| Compound | Space group | System | Method | Remark | Result | measured |
|---|---|---|---|---|---|---|
| Al2TiLaO6 | #121 | at p = 1.5 GPa | SevenNet-l3i5+D3(BJ) (machine-learned potential) | - | cell volume per atom 9.9 A^3/atom | - |
| Ru6LaDyC4 | #191 | biaxial ε∥ = +1.2%, (11-20) plane | PET-OMat-S (machine-learned potential) | - | cell volume per atom 13.1 A^3/atom | - |
| GaScBN3 | Amm2 | on the lattice of GaAlBN3 | DFT-LDA | - | calculated band gap 0.89 eV | - |
| Sn2SeS3 | #166 | - | WC | - | Hill shear modulus 24.59 GPa; VRH-averaged elastic modulus E 60.74 GPa; elastic stiffness c11 70.45 GPa; elastic stiffness c12 20.29 GPa; elastic stiffness c13 19.77 GPa | - |
| HfSnSi2O8 | P2 | - | RPBE | doubtful | hole effective mass (harmonic mean over directions) 2.546 mₑ | - |
| ScIn3N4 | Pm-3m | - | PET-OMAD-S (machine-learned potential) | - | aggregate compressional wave velocity VP 6.585 km/s; transverse acoustic velocity vT in polycrystalline form 3.784 km/s; Debye temperature from elastic constants 542.5 K | - |
| InScN2 | #25 | - | DFT (PBEsol) | - | cell parameter a 3.238 angstrom; b-axis lattice constant 4.586 angstrom; length of lattice vector c 9.624 angstrom; density ρ 6.547 g/cm3; mean NN distance 2.251 angstrom; shortest bond length from N to its first coordination sphere 2.200 angstrom | - |
| HfSiO4 | Cmmm | - | SCAN | - | formation energy per atom -3.25 eV atom⁻¹ | HfSiO4 (hafnon (zircon structure), I41/amd): formation enthalpy = -2050.6 kJ/mol (298 K, drop solution calorimetry) |
| SnPbSi2O8 | Pmmm | on the lattice of SnGeSi2O8 | r2SCAN+rVV10 | - | electron band mass 0.35 mₑ | - |
| rutile HfO2 | #136 | - | DFT (PBE) | - | calculated min. direct gap 4.056 eV | HfO2 (phase not stated): smallest direct gap = 5.9 eV |
| Hg2Mg2Se3Te | #156 | - | PET-MAD-S 1.6 (machine-learned potential) | - | Hill shear modulus 13.48 GPa; VRH-averaged elastic modulus E 36.69 GPa; elastic stiffness c11 63.56 GPa; elastic stiffness c12 36.82 GPa; elastic stiffness c13 29.74 GPa; elastic stiffness c33 76.11 GPa | - |
| rutile TiO2 | P42/mnm | -1% biaxial strain in the (001) plane | r2SCAN meta-GGA | - | hole effective mass (harmonic mean over directions) 2.074 mₑ; strain energy Es 2.823 meV/atom; mean biaxial stress (tension positive) -3.972 GPa | unstrained TiO2 (anatase, I41/amd): hole mass = 0.8 m_e |